Compound; Space group; Method; Result; experimental value
MgCdS2; P3m1, no. 156; HSE06; "ε_∞ 4.37; refractive index n 2.09; Δn 0.011; electronic zero-frequency reflectivity R(0) 0.125; electronic contribution to the polarizability 12.1 Å³ per formula unit"; -
KCa4(BO3)3; Ama2; r2SCAN; "ε_∞ 2.99; lattice contribution to the static dielectric constant 11.6; refractive index n 1.73; Δn 0.038; electronic zero-frequency reflectivity R(0) 0.072; electronic contribution to the polarizability 18.9 Å³ per formula unit"; -
K2NaFeO3; Cmme, no. 67; HSE06; "ε_∞ 3.00; refractive index n 1.73; Δn 0.048; electronic zero-frequency reflectivity R(0) 0.072; electronic contribution to the polarizability 10.9 Å³ per formula unit"; -
Cu6TaVSe8; P-4m2, no. 115; r2SCAN; "ε_∞ 7.15; lattice contribution to the static dielectric constant 0.33; refractive index n 2.67; Δn 0.002; electronic zero-frequency reflectivity R(0) 0.208; electronic contribution to the polarizability 57.0 Å³ per formula unit"; -
BiTa3O9; P2_1/m, no. 11; HSE06; "ε_∞ 5.10; refractive index n 2.26; Δn 0.137; electronic zero-frequency reflectivity R(0) 0.149; electronic contribution to the polarizability 23.1 Å³ per formula unit"; -
Sb5O6(PO4); P2_12_12_1, no. 19; HSE06; "ε_∞ 4.25; refractive index n 2.06; Δn 0.103; electronic zero-frequency reflectivity R(0) 0.120; electronic contribution to the polarizability 30.5 Å³ per formula unit"; -
LiPr2(CN2)2F3; C2/c, no. 15; r2SCAN; "ε_∞ 3.63; lattice contribution to the static dielectric constant 8.30; refractive index n 1.91; Δn 0.395; electronic zero-frequency reflectivity R(0) 0.097; electronic contribution to the polarizability 16.5 Å³ per formula unit"; -
BaSi7P10; P1, no. 1; HSE06; "ε_∞ 9.38; refractive index n 3.06; Δn 0.064; electronic zero-frequency reflectivity R(0) 0.258; electronic contribution to the polarizability 65.4 Å³ per formula unit"; -
Li6VCl8; Fm-3m; HSE06; "ε_∞ 2.89; refractive index n 1.70; Δn 0.000; electronic zero-frequency reflectivity R(0) 0.067; electronic contribution to the polarizability 24.9 Å³ per formula unit"; -
Ca4Mg4Fe3H22; P-43m, no. 215; HSE06; "ε_∞ 4.09; refractive index n 2.02; Δn 0.000; electronic zero-frequency reflectivity R(0) 0.114; electronic contribution to the polarizability 35.4 Å³ per formula unit"; -
SrPd2F8; C2/m; HSE06; "ε_∞ 2.92; refractive index n 1.71; Δn 0.257; electronic zero-frequency reflectivity R(0) 0.069; electronic contribution to the polarizability 15.5 Å³ per formula unit"; -
monoclinic Lu2O3; C2/m; r2SCAN; "ε_∞ 4.15; lattice contribution to the static dielectric constant 15.8; refractive index n 2.04; Δn 0.044; electronic zero-frequency reflectivity R(0) 0.116; electronic contribution to the polarizability 7.85 Å³ per formula unit"; "refractive index 1.99 (B, at 589 nm); Lu2O3 (Ia-3): electronic permittivity 4"
Pr(HCO2)3 (praseodymium formate); R3m, no. 160; HSE06; "ε_∞ 2.81; refractive index n 1.68; Δn 0.016; electronic zero-frequency reflectivity R(0) 0.064; electronic contribution to the polarizability 12.1 Å³ per formula unit"; -
cubic lithium bismuthide; -; HSE06; "ε_∞ 11.0; refractive index n 3.32; Δn 0.000; electronic zero-frequency reflectivity R(0) 0.288; electronic contribution to the polarizability 13.8 Å³ per formula unit"; -
Ba6SrZr(BO3)6; R-3, no. 148; r2SCAN; "ε_∞ 3.16; lattice contribution to the static dielectric constant 8.76; refractive index n 1.78; Δn 0.014; electronic zero-frequency reflectivity R(0) 0.078; electronic contribution to the polarizability 46.8 Å³ per formula unit"; -
Ca2TiIrO6; P2_1/c, no. 14; HSE06; "ε_∞ 6.95; refractive index n 2.64; Δn 0.224; electronic zero-frequency reflectivity R(0) 0.203; electronic contribution to the polarizability 17.9 Å³ per formula unit"; -
KMgP; P4/nmm, no. 129; r2SCAN; "ε_∞ 5.34; lattice contribution to the static dielectric constant 4.86; refractive index n 2.31; Δn 0.222; electronic zero-frequency reflectivity R(0) 0.157; electronic contribution to the polarizability 10.6 Å³ per formula unit"; -
YMoN3; C2/c, no. 15; HSE06; "ε_∞ 6.70; refractive index n 2.59; Δn 0.220; electronic zero-frequency reflectivity R(0) 0.196; electronic contribution to the polarizability 11.6 Å³ per formula unit"; -
Mg2Al2S5; P-3m1, no. 164; r²SCAN and r²SCAN+rVV10; "ε_∞ 4.58; lattice contribution to the static dielectric constant 4.03; refractive index n 2.14; Δn 0.038; electronic zero-frequency reflectivity R(0) 0.132; electronic contribution to the polarizability 23.2 Å³ per formula unit"; -
BaMnFeF7; P2_1/c, no. 14; r²SCAN+U and HSE06; "ε_∞ 2.51; lattice contribution to the static dielectric constant 8.20; refractive index n 1.58; Δn 0.021; electronic zero-frequency reflectivity R(0) 0.051; electronic contribution to the polarizability 11.0 Å³ per formula unit"; -
Ag3CuS2; I41/a; r2SCAN; "ε_∞ 8.74; lattice contribution to the static dielectric constant 7.68; refractive index n 2.96; Δn 0.040; electronic zero-frequency reflectivity R(0) 0.245; electronic contribution to the polarizability 19.8 Å³ per formula unit"; -
NdMoBO6; P21/c; HSE06; "ε_∞ 3.68; refractive index n 1.92; Δn 0.042; electronic zero-frequency reflectivity R(0) 0.099; electronic contribution to the polarizability 12.7 Å³ per formula unit"; -
Sr2NbN3; Cmc21; r2SCAN; "ε_∞ 5.15; lattice contribution to the static dielectric constant 6.28; refractive index n 2.27; Δn 0.036; electronic zero-frequency reflectivity R(0) 0.151; electronic contribution to the polarizability 15.6 Å³ per formula unit"; -
CuMgP2O7; P-1, no. 2; HSE06; "ε_∞ 2.87; refractive index n 1.69; Δn 0.084; electronic zero-frequency reflectivity R(0) 0.066; electronic contribution to the polarizability 10.8 Å³ per formula unit"; -